Ba2SrSnSe4 (P2/m), (10-1) surface, ending in Se over BaSr and, on the other side, ending in BaSnSe2 over Se; r2SCAN+rVV10; mean surface energy 0.41 J/m²; filled surface states above valence top 0.31 eV; mean tensile surface stress averaged over directions 0.6 N/m
PtAgB (101̄4) surface (R3̄m, no. 166), outermost layer B, subsurface Pt; DFT-r2SCAN; outer atoms move out from slab middle (B) -0.19 Å
SrSbF₅ (Pbcm, no. 57); DFT-r2SCAN; calculated least direct gap 5.46 eV; calculated band gap with spin-orbit coupling 5.28 eV
Zn₃BeS₄ (110) surface (I4̄2m, no. 121), outermost layer S, subsurface 2 Zn and, on the other side, outermost layer ZnBeS₂, subsurface S; DFT-r2SCAN; mean surface energy 0.58 J/m²; mean tensile surface stress averaged over directions 0.3 N/m
BaMo₄O₈(PO₄)₂ (I4̄2m, no. 121), Vac(O), crystallographic site 8i, (x, y, z) = (0.13, 0.13, 0.59); r2SCAN with HSE06 band edges; transition level above valence band (+2/+1) 0.34 eV; transition level below conduction band (+2/+1) 2.87 eV; transition level above valence band (+1/0) 1.18 eV; transition level below conduction band (+1/0) 2.04 eV; transition level above valence band (0/-1) 2.82 eV; transition level below conduction band (0/-1) 0.39 eV
hexagonal La₂O₃, Oᵢ; PBE0 (remark: the host may rearrange around O_i(+2)); transition level above valence band (+2/0) 1.20 eV
YIrSn (Pnma), (210) surface, ending in Ir over Y; DFT-r2SCAN; surface energy 1.17 J/m²
CsK₂ (0001) surface (P6₃/mmc, no. 194), outermost layer Cs, subsurface K; DFT-r2SCAN; work function 2.02 eV
Mg2GeSiN4 (Pmn21), Ge on Si's site, in the growth that favours it most; r2SCAN with HSE06 band edges; formation energy with Fermi level in mid gap 0.06 eV
Cu₄CdZnSn₂S₈ (P4̄2m, no. 111), F(S), 4n position, fractional coordinates 0.26, 0.26, 0.14; DFT-HSE06; transition level above valence band (+1/-1) 0.83 eV; transition level below conduction band (+1/-1) 0.31 eV
MnCo₃Ga₂ (110) surface (Cmmm, no. 65), outermost layer half a layer of Co, subsurface Ga, Co and Mn; DFT-r2SCAN; surface energy 2.14 J/m²
BaLa₂O₄ (Pnma, no. 62), F(O), Wyckoff position 4c at (0.07, 0.25, 0.58), growth conditions giving the defect its lowest formation energy; r2SCAN with HSE06 band edges (remark: further charges may be stable); formation energy with Fermi level at valence band top (charge +1) -3.46 eV
ScZrMoO₆ (110) surface (P4₂nm, no. 102), outermost layer O, subsurface 2 O, from the bulk band edges; r2SCAN+U; electron affinity 4.92 eV
4H-SiC, (As(Si) + Hᵢ) complex; DFT-r2SCAN; metastable transition level above valence band (+2/+1) 1.48 eV; metastable transition level above valence band (+1/0) 0.43 eV
C16H13ClO2S (P-1), Cl vacancy; r2SCAN+rVV10 with HSE06 band edges; unpaired electrons (charge 0) 1; unpaired electrons (charge -1) 0.00
Cs3Zr7BCl20 (R-3c), (01-12) surface, ending in 2 Cl over Zr, from the bulk band edges; DFT-HSE06; electron affinity 3.22 eV
MgAs₂ (I4₁22, no. 98), Ge(As); DFT-HSE06; transition level above valence band (+1/0) 0.51 eV; transition level below conduction band (+1/0) 0.98 eV; transition level above valence band (0/-1) 0.62 eV; transition level below conduction band (0/-1) 0.87 eV
Ca₃MnN₃ (001) surface (Cmcm, no. 63), outermost layer Ca₃MnN₃, subsurface Ca₃MnN₃; DFT-r2SCAN; empty surface states below conduction bottom 0.25 eV; tensile surface stress averaged over directions 1.1 N/m
SrZrF₆ (201) surface (Cmme, no. 67), outermost layer 2 F, subsurface 2 F and 2 F, from the bulk band edges; DFT-r2SCAN; electron affinity 2.16 eV
Sr₂TaN₃ (C2/c, no. 15), Srᵢ; r2SCAN with HSE06 band edges (remark: further charges may be stable); unpaired electrons (charge +2) 0.00; unpaired electrons (charge +1) 1; unpaired electrons (charge 0) 0.00
Sr3Ga3SbSi2O14 (P321), Li on Sr's site, in the growth that favours it most; r2SCAN with HSE06 band edges (remark: further charges may be stable); formation energy with Fermi level at valence band top (charge 0) 2.02 eV; formation energy with Fermi level at valence band top (charge -1) 3.96 eV
B3 BeSe, Cu(Be); DFT-HSE06 (remark: further charges may be stable); transition level above valence band (0/-1) 1.11 eV; transition level below conduction band (0/-1) 2.39 eV
CaMgMnF₆ (101̄2) surface (P3̄1c, no. 163), outermost layer F, subsurface F and F; r2SCAN+U; calculated gap at face 4.54 eV
alphaII-VO(PO₄), F(O), 8g site at (0.05, 0.73, 0.78); DFT-HSE06 (remark: further charges may be stable); transition level above valence band (+1/0) 1.92 eV; transition level below conduction band (+1/0) 1.18 eV